With transition-state theory on r2SCAN+rVV10, we obtain for one HF molecule in amorphous Si40O70 cell representing SiOₓ at x = 1.75 (at one cell's bottleneck, in a ring of 10 Si and 9 O atoms, centred 1.97 Å from the nearest atom of the undisturbed glass, closest contact H to O 1.49 Å) (remark: not checked against measurements; the glass is a bond-switching model; may hold only below about 10^3 Pa; uncertain by an order of magnitude or more; a real film may be far more permeable) a log10 of the permeability in mol/(m s Pa) (that cell's, dilute gas, 25 °C) of -17.3.
Calculations on one NH3 molecule in GeS2 (amorphous) (one amorphous cell, at the diffusion path's bottleneck, nearest atom 2.67 Å from its center in the gas-free matrix, minimum penetrant–matrix distance H–S 2.60 Å) with transition-state theory on r2SCAN+rVV10 (remark: not checked against measurements; a learned potential made the glass; may hold only below about 10^-7 Pa; one of the path's saddles is unconfirmed, so the barrier may be too low; a lower path may be missing; uncertain by an order of magnitude or more; a real film may be far more permeable) yield a log10 of the permeability in mol/(m s Pa) (that cell's, dilute gas, 25 °C) of -15.0.
Calculations on one NO molecule in SiO2 in a low-density amorphous state (at one cell's bottleneck, in a ring of 9 Si and 9 O atoms, centred 2.59 Å from the nearest atom of the undisturbed glass, closest contact O to O 2.72 Å) with transition-state theory on r2SCAN+rVV10 (remark: not checked against measurements; the glass is a bond-switching model; the search can miss sites where the gas takes an electron or reacts; uncertain by an order of magnitude or more; a real film may be far more permeable) yield a log10 of the permeability in mol/(m s Pa) (that cell's, dilute gas, 25 °C) of -12.4, a log10 of the permeability in mol/(m s Pa) (that cell's, dilute gas, 200 °C) of -13.0, a log10 of the permeability in mol/(m s Pa) (that cell's, dilute gas, 400 °C) of -13.2 and a log10 of the permeability in mol/(m s Pa) (that cell's, dilute gas, 900 °C) of -13.3.
Calculations on one N2 molecule in HfAl2O5 (amorphous) (at one cell's bottleneck, in a ring of 4 Al, 2 Hf and 6 O atoms, centred 1.58 Å from the nearest atom of the undisturbed glass, closest contact N to O 2.06 Å) with transition-state theory on r2SCAN+rVV10 (remark: not checked against measurements; a learned potential made the glass; bonds of the glass change; for the intact gas, which may also react with the glass; the gas is partly an ion, which semilocal DFT favours; one of the path's saddles is unconfirmed, so the barrier may be too low; a lower path may be missing; uncertain by an order of magnitude or more; a real film may be far more permeable) yield a log10 of the permeability in mol/(m s Pa) (that cell's, dilute gas, 25 °C) of -109.6, a log10 of the permeability in mol/(m s Pa) (that cell's, dilute gas, 200 °C) of -74.9 and a log10 of the permeability in mol/(m s Pa) (that cell's, dilute gas, 400 °C) of -57.3.
Calculations on one Kr atom in amorphous Ga2O3 (at one cell's bottleneck, in a ring of 6 Ga and 6 O atoms, centred 1.16 Å from the nearest atom of the undisturbed glass, closest contact Kr to O 2.64 Å) with transition-state theory on r2SCAN+rVV10 (remark: not checked against measurements; a learned potential made the glass; bonds of the glass change; a lower path may be missing; uncertain by an order of magnitude or more; a real film may be far more permeable) yield a log10 of the permeability in mol/(m s Pa) (that cell's, dilute gas, 25 °C) of -108.8, a log10 of the permeability in mol/(m s Pa) (that cell's, dilute gas, 200 °C) of -73.9 and a log10 of the permeability in mol/(m s Pa) (that cell's, dilute gas, 400 °C) of -56.2.
With transition-state theory on r2SCAN+rVV10, we obtain for one He atom in Na2Si2O5 (amorphous) (at one cell's bottleneck, in a ring of 4 Na, 1 Si and 5 O atoms, centred 1.21 Å from the nearest atom of the undisturbed glass, closest contact He to Na 1.92 Å) (remark: not checked against measurements; a learned potential made the glass; bonds of the glass change; uncertain by an order of magnitude or more; a real film may be far more permeable) a log10 of the permeability in mol/(m s Pa) (that cell's, dilute gas, 25 °C) of -23.0, a log10 of the permeability in mol/(m s Pa) (that cell's, dilute gas, 200 °C) of -19.2 and a log10 of the permeability in mol/(m s Pa) (that cell's, dilute gas, 400 °C) of -17.2.
Calculations on one Cl2 molecule in amorphous SiO2 (OH/Si = 1/6, modeled as Si36O75H6) with transition-state theory on r2SCAN on r2SCAN+rVV10 geometries (remark: not checked against measurements; the glass is a bond-switching model; uncertain by an order of magnitude or more; a real film may be far more permeable; in some cells a lower path may be missing, or counted from a lower form of the glass) yield a log10 of the permeability in mol/(m s Pa) (dilute gas, 200 °C, median over 5 cells) of -34.0 and a log10 of the permeability in mol/(m s Pa) (dilute gas, 400 °C, median over 5 cells) of -28.4.
Calculations on one NO molecule in amorphous SiBCN with 8% H (modelled as Si28B24N54C8H10) with transition-state theory on r2SCAN on r2SCAN+rVV10 geometries (remark: not checked against measurements; the glass is a bond-switching model; the search can miss sites where the gas takes an electron or reacts; may hold only below about 10^4 Pa; for the intact gas, which may also react with the glass; may be too low, as a cell with no path isn't counted; uncertain by an order of magnitude or more; a real film may be far more permeable; in some cells what the saddle joins is unconfirmed, or the barrier is only a lower bound for its path, or the top is approximate, as no saddle converged) yield a log10 of the permeability in mol/(m s Pa) (dilute gas, 25 °C, median over 4 cells) of -33.2.